First-principles data

| crystal | system | method | remark | binding energy of the Ta 4f7/2 photoemission line (zero at the Fermi level, calibrated using one measured line) [eV] |
|---|---|---|---|---|
| bare cubic TaN(100), distorted | surface Ta atom (bonded to 5 N, and to F of the adsorbate; 0.7 Å below the adsorbate-free surface's top heavy atom; one of 3 alike) beside reacted MoF6 (split into F5Mo (on N and Ta) and F (on Ta)), coverage 0.65 per nm² | PBEsol ΔSCF on r2SCAN+rVV10 geometries | its lab check passed, but had no case like this; the thin slab distorts; the surface is metastable, as it has a lower form; the slab is probably too thin, so it may be 0.4 eV off; its calibration, in a metal, may not carry over; other products may be lower | 23.93 |